compound  symmetry  theory  result
Sr4SbAsO  I4mm, no. 107  r2SCAN+rVV10  average Sr vibrational frequency ωav 113 cm⁻¹; average Sb vibrational frequency ωav 95 cm⁻¹; average As vibrational frequency ωav 116 cm⁻¹; average O vibrational frequency ωav 327 cm⁻¹
MnIn2F6  P-1  r2SCAN+U  average Mn vibrational frequency ωav 191 cm⁻¹; average In vibrational frequency ωav 141 cm⁻¹; average F vibrational frequency ωav 259 cm⁻¹
CuGeAsS  R3m  DFT (r2SCAN)  average Cu vibrational frequency ωav 124 cm⁻¹; average Ge vibrational frequency ωav 192 cm⁻¹; average As vibrational frequency ωav 180 cm⁻¹; average S vibrational frequency ωav 271 cm⁻¹
CsCl-type BaSe  -  r2SCAN+rVV10  average Ba vibrational frequency ωav 73 cm⁻¹; average Se vibrational frequency ωav 109 cm⁻¹
Ir3Sn7  Im-3m, no. 229  DFT (r2SCAN)  centroid of the phonon DOS 129 cm⁻¹; TD derived from the average phonon frequency 248 K; largest phonon band gap 0 cm⁻¹; zero-point energy 24.1 meV atom⁻¹; specific heat at constant volume at 298 K 0.171 J g⁻¹ K⁻¹
SrSe2F10  C2/c, no. 15  r2SCAN+rVV10  average Sr vibrational frequency ωav 112 cm⁻¹; average Se vibrational frequency ωav 264 cm⁻¹; average F vibrational frequency ωav 303 cm⁻¹
Ag3CuF7  Cm, no. 8  DFT (r2SCAN)  centroid of the phonon DOS 210 cm⁻¹; TD derived from the average phonon frequency 402 K; largest phonon band gap 13 cm⁻¹; zero-point energy 39.0 meV atom⁻¹; specific heat at constant volume at 298 K 0.474 J g⁻¹ K⁻¹
Bi4Te3Se3  Cm, no. 8  r2SCAN+rVV10  average Bi vibrational frequency ωav 72 cm⁻¹; average Te vibrational frequency ωav 96 cm⁻¹; average Se vibrational frequency ωav 113 cm⁻¹
BiMgO(AsO4)  P-1  DFT (r2SCAN)  average Bi vibrational frequency ωav 110 cm⁻¹; average Mg vibrational frequency ωav 311 cm⁻¹; average As vibrational frequency ωav 331 cm⁻¹; average O vibrational frequency ωav 452 cm⁻¹
Cr2WF8  P-1, no. 2  r2SCAN+U  average Cr vibrational frequency ωav 222 cm⁻¹; average W vibrational frequency ωav 173 cm⁻¹; average F vibrational frequency ωav 297 cm⁻¹
PtSeS  P21/m, no. 11  r2SCAN+rVV10  average Pt vibrational frequency ωav 149 cm⁻¹; average Se vibrational frequency ωav 185 cm⁻¹; average S vibrational frequency ωav 291 cm⁻¹
KPtIO6  P312, no. 149  DFT (r2SCAN)  average K vibrational frequency ωav 125 cm⁻¹; average Pt vibrational frequency ωav 198 cm⁻¹; average I vibrational frequency ωav 267 cm⁻¹; average O vibrational frequency ωav 470 cm⁻¹